Calculated properties

DFT-r2SCAN predicts that Mo3MnB4 (Pmm2) has an elastic constant (C44) of 210 GPa, an elastic constant (C55) of 200 GPa and an elastic constant (C66) of 242 GPa.